Calculations on MgTi4O8 (R-3m) with optB88-vdW yield a calculated VBM–CBM gap of 0.0 eV.
With rigid-ion Morse (force field), we obtain for Ba2TiSnO6 (Fm-3m) an atomic volume of 13 A^3/atom.
With DFT-PBEsol, we obtain for ScCu2InO4 (C2/m) (uniaxial strain ∥ [001]: +2%) a frequency of the lowest Γ-point optical mode (negative values denote imaginary frequencies) of 63.94 cm-1.
With DFT-PBEsol, we obtain for Sr2TiNbO6 (P4/mmm) (+1.6% biaxial strain in the (110) plane) a density of states within about 0.2 eV of the Fermi energy of 0.215 states/eV per atom, a strain energy of 7.226 meV atom⁻¹ and an average in-plane stress (σxx + σyy)/2 (tensile > 0) of 5.944 GPa.
With DFT-r2SCAN, we obtain for VAsO4F (C2/c) a magnetic moment per atom of 0.1 μ_B/atom.
Calculations on Ga8P7Sb (Cm) (uniaxial strain ∥ [010]: +3%) with HSE06@PBE yield a calculated VBM–CBM gap of 1.0 eV.
Calculations on Zr3Sn3N8 (R-3m) with DFT-PBEsol yield an atomic volume of 13 A^3/atom.
With DFT-PBE, we obtain for YHF (F-43m) (under 8 GPa) a density of states within about 0.2 eV of the Fermi energy of 0.390 states/eV per atom and a mean Fermi speed of 4.565 10⁵ m/s.